With HSE06 hybrid DFT, we obtain for Ti6Cu4In5Pb (Amm2) (remark: doubtful: the cell and its end members may not have kept one structure) a ΔH_mix relative to Ti₃Cu₂In₃ (P6̄2m) and Ti₃Cu₂Pb₃ (P6̄2m) of -11.41 meV per atom.